Sc₃PdCu₂Zn₃ (P6̄2m) by DFT-PBEsol (remark: doubtful: the k-mesh, or the interpolation on it, may be too coarse) => lattice constant a 7.061 Å, lattice constant c 3.347 Å
La₂CoNiO₅ (P1̄) by DFT-PBEsol (remark: doubtful) => volume 12.1 Å³/atom
Y₂FeC₂ (C2/m) by DFT-PBEsol => density of states within about 0.2 eV of the Fermi level 0.612 states/eV per atom, spin polarisation near the Fermi level 10.34 %, largest spin moment on one atom 0.592 μB
Ba₂PbF₆ (001) (Immm), 12.8 Å thick film by HISS => calculated smallest direct gap 6.922 eV
Fe₃Co₃Ga₂ (Pmmm), Pt_{Fe} center (next to 4 Fe and 4 Ga), 8.33% Pt substitution by DFT-PBEsol => density of states within about 0.4 eV of the Fermi level 0.722 states/eV per atom, spin polarisation near the Fermi level -18.88 %, net spin moment of the cell 38.9 μB, largest spin moment on one atom 2.732 μB
Au₃InSb₂ (110) (I4/mmm), 11.2 Å thick film by DFT-PBEsol => surface energy 0.50 J/m2
TiVN (P3m1), (11-20) surface, 5.8 Å film by optB88-vdW => net moment 0.18 μB/atom
Mg2Hg6SeSTe6 (Pm) by DFT-HSE06 => calculated band gap 0.41 eV
Zr₄InSiC₂ (112̄0) (P6̄m2), 5.0 Å thick film by r2SCAN+D3(BJ) => density of states within about 0.2 eV of the Fermi level 0.722 states/eV per atom
Fr₂AgInCl₆ (Fm3̄m), O_{Cl} center, substituted fraction x = 1/24 by DFT-r2SCAN => calculated widest gap near the Fermi level 1.621 eV, calculated gap between filled and empty levels 0.000 eV
Y2AgZn4Al3 (C222), Cd substituting for Zn (site 2 of 3), 1 in 12 by BEEF-vdW (remark: doubtful) => density of states within about 0.4 eV of the Fermi level 0.397 states/eV per atom
SrLaGe4 (I-4m2), (100) surface, 11.2 Å film by DFT-PBEsol => mean distance to the nearest neighbour 2.688 Å, distance between the film's outermost nuclei 9.559 Å, shortest distance between two atoms 2.406 Å
Hf₃Ti₄N₇ (I4mm), C_{N} center (site 1 of 7), 14.3% C substitution by r2SCAN+SOC => density of states within about 0.4 eV of the Fermi level 0.334 states/eV per atom
Sc6SeS5 (C2/m), (010) surface, 11.0 Å film by DFT-PBEsol => surface energy 1.17 J/m2
WSn3S4Se4 (R3m), neutral S vacancy (next to 3 Sn), 48-atom cell, from the pure elements by PET-OMat-S (machine-learned potential) => defect formation energy 0.00 eV
Hf₂Co₂Au (100) (P4/mbm), 3.5 Å thick film by DFT-HSE06 => calculated band gap 0.00 eV